At the LAK with a full core hole on r2SCAN geometries level, an O atom (neighbours Ga at 1.85 Å (which has 4 O), Zn at 1.97 Å (5 O), In at 2.12 Å (5 O)) in a-InGaZnO₄ (pristine structure from quench run 3, 1 eV line broadening, absolute energy scale set by the measured peak of ZnO) (remark: such values missed their lab check; a learned potential made the glass) shows an E_onset (O K-edge, σ = 0.25 Mb) of 531.90 eV, an intensity-weighted mean energy of the O K-edge absorption (528–548 eV) of 538.48 eV, a location of the 1st of 3 maxima in the O K-edge absorption cross-section of 534.1 eV, an energy of the 2nd of 3 maxima in the oxygen K-edge X-ray absorption spectrum of 539.6 eV and an O K-edge XAS peak energy E_peak (3rd of 3) of 545.4 eV. According to HISS, the point defect Nᵢ in α-quartz silicon(IV) oxide in P3₂21 (M_tot = 0 μ_B at q = -1, M_tot = 1 μ_B at q = -2, metastable state at q = -1) (remark: a lower electronic state was found; one charge is never the lowest (negative U); one vibration describes it poorly; from an extrapolated curve; such barriers missed their lab check, and real ones can be far lower) has an electron capture barrier from Marcus theory (initial charge state -1) of 0.40 eV and an Eb (Marcus), hole capture, q = -2 of 0.32 eV.